Simulation summary

the Mg-decorated (20-21)[1-210] symmetric tilt grain boundary in hcp Ru (1.39 solute atoms per nm²) was studied in RPBE (remark: the same calculation in r2SCAN missed its lab check), where its segregation energy from its most stable site in bulk Ru (negative if bound) (most stable site) equals -0.94 eV.
Within HSE, Zr on Y's site next to Zr on Y's site in cubic Y2O3 (Ia-3) (in its lowest form at each charge) (remark: the pair may not be bound; not checked against measurements) is found to have a change in formation energy at a hydrostatic volume change of -1.5% (charge +2, Fermi level at the valence band top) of -195 meV, a change in formation energy at a hydrostatic volume change of +1.5% (charge +2, Fermi level at the valence band top) of 189 meV, a change in formation energy at -2% biaxial strain in the (001) plane in the most favourable orientation (charge +2, Fermi level at the valence band top) of -203 meV, a change in formation energy at +2% biaxial strain in the (001) plane in the most favourable orientation (charge +2, Fermi level at the valence band top) of 364 meV, a change in formation energy at -1% strain under uniaxial stress along [110] in the most favourable orientation (charge +2, Fermi level at the valence band top) of -55 meV and a change in formation energy at +1% strain under uniaxial stress along [110] in the most favourable orientation (charge +2, Fermi level at the valence band top) of 52 meV.